First-principles data

OH-covered Cu$_{2}$O(100) (5.6 bridging OH per nm²), a model for native Cu oxide, H2O adsorbed on a full inhibitor layer of bis(dimethylamino)dimethylsilane (bound by SiMe2(NMe2)2 + H* → SiC4H12N* + C2H7N; 1.4 per nm²), 1.43 nm² cell, gas at 10 Pa by transition-state theory on rev-vdW-DF2//r2SCAN+rVV10 (remark: r2SCAN+rVV10 missed its lab check on layers' densities and losses) → lg θ$_{eq}$ for molecular adsorption at 250 °C, with no reactions considered -7.1
gallium(III) antimonide (GaSb), $\mathrm{C_{Ga}}$ defect, charge +1, no free-carrier scattering by PBEsol (partly with r2SCAN force constants) + T-matrix and Boltzmann transport (remark: the same calculation in r2SCAN missed its lab check on dopants that give free carriers; the defect's scattering is probably a little low; the host's gap nearly or wholly closes in this functional; sensitive to a small gap between the defect's levels) → n$_{defect}$ for a 10% reduction in κ$_{L}$ at 300 K 1.8e+19 per cm³, n$_{defect}$ for a 50% reduction in κ$_{L}$ at 300 K 3.3e+20 per cm³
Pt(MeCp)Me3 adsorbed on amorphous Al2O3 with 7.2 F per nm², coverage 0.90 per nm², intact by rev-vdW-DF2//r2SCAN+rVV10 (remark: not checked against measurements; one small patch, and a learned potential made the glass; the surface is metastable, as it has a lower form) → adsorption energy E$_{ads}$ (negative = exothermic) -1.03 eV
amorphous InGaZnO4 (cooled at 3 K/ps), In atom (neighbours O at 2.05, 2.13, 2.14, 2.20, 2.24 and 2.64 Å; nearest metal Ga at 2.82 Å; 4.5 Å from the defect) at an O vacancy (charge +1; the missing O was bonded to 1 Ga and 2 Zn; nearest metals Ga at 1.5 Å, Zn at 2.0 Å, Zn at 2.0 Å, Ga at 2.9 Å and Ga at 3.0 Å) by r2SCAN meta-GGA (remark: a learned potential made the glass; this form is never the stable one in HSE06) → integrated s spin density within the atom's PAW sphere 0.002 electrons, p-orbital spin population in the atom's PAW sphere 0.001 electrons, atomic d spin population ρ$_{d}$ within the PAW radius 0.001 electrons
wurtzite AlN alloyed with Zn and V at 16.7% and 8.33% of the cation sites, respectively, stress-free, one quasi-random Al36Zn8V4N48 cell by r2SCAN meta-GGA (remark: not checked against measurements) → cell parameter a 3.138 Å, c lattice parameter 5.032 Å
gas-phase electron-impact dissociative ionization e + NiF$_{3}$ → NiF$_{2}$⁺ + F + 2e by PBE0-D3(BJ)//ωB97X-D3(BJ) (remark: not checked against measurements) → 0 K thermochemical limit for the reaction 13.91 eV
α-quartz silicon(IV) oxide, $\mathrm{Si_{i}}$ defect, charge +3, spin 1/2, about C1 symmetry, nucleus: O with 2 Si at 1.58 to 1.67 Å, 1.58 Å from the atom with the most spin by r2SCAN on HSE06 geometries (remark: this charge is never the stable one; in a test radical the isotropic part was over 25% off the all-electron value) → ¹⁷O isotropic hyperfine coupling constant -77.0 MHz, b(¹⁷O) in A∥ = a + 2b -9.03 MHz
In-Ga-Zn oxide (amorphous, 2:1:1 metal atomic ratio), In atom (bonded to 6 O; to 5 O without the defect; 2.56 Å from the defect) at an O vacancy holding two H (charge +2; as one H on metal and a hydroxyl; the missing O was bonded to 1 In, 1 Ga and 1 Zn; nearest metals Ga at 1.8 Å, Zn at 2.1 Å, In at 2.1 Å, Ga at 3.0 Å and Zn at 3.6 Å) by LAK on r2SCAN geometries (remark: such values missed their lab check, which had only other elements; a learned potential made the glass; includes a lasting rearrangement of the glass) → ¹¹⁵In quadrupolar coupling constant C_Q 167 MHz
gallium mononitride (GaN), $\mathrm{Ti_{Ga}}$ defect, charge +1, no free-carrier scattering, averaged over directions by r2SCAN + T-matrix and Boltzmann transport (remark: this method missed its lab check on dopants that give free carriers; the defect's scattering is probably a little low) → n$_{defect}$ for a 10% reduction in κ$_{L}$ at 300 K 2.6e+19 per cm³, n$_{defect}$ for a 50% reduction in κ$_{L}$ at 300 K 4.5e+20 per cm³
Mo_5 supported on β-Si$_{3}$N$_{4}$ (10-10) with 4.5 NH$_{2}$ per nm² and 4.5 NH per nm², lowest form found, unreacted with the surface by DFT (PBEsol) (remark: the same calculation in r2SCAN+rVV10 missed its lab check; may include a change of the surface itself; rests on an intact structure that is metastable against reacting with the surface) → cluster binding energy per atom vs. separated adatoms on the surface (positive = bound) 3.56 eV, adatom detachment energy (one atom, final state an isolated adatom) 4.54 eV
Al2O3 on Ga-terminated GaSb(001), Sb atom (bonded to 4 Ga at 2.63 to 2.67 Å; 8.1 Å into the GaSb from the interface) in a stack by HSE06 hybrid DFT (remark: one small model of the interface) → IAO atomic charge of antimony in the electronic ground state 0.20 e
polar orthorhombic (Pca21) ZrO2 with Mg on 3.12% of the cation sites and compensating vacancies on 1.56% of the O sites, (111) film at -3% biaxial strain, one quasi-random Zr31MgO63 cell, uniform polarization reversal with oxygen crossing the cation planes, through Pbcm by r2SCAN+rVV10 (remark: not checked against measurements) → switching barrier E$_{b}$ 101.6 meV per formula unit, energy of the switched state relative to the initial state, with the dopant sites unchanged -0.7 meV per formula unit, ferroelectric polarization P$_{s}$ along c, half of the total reversal 2P_s 65.5 μC cm⁻², spontaneous polarisation normal to the film surface, P$_{s}$,⊥ 39.6 μC cm⁻²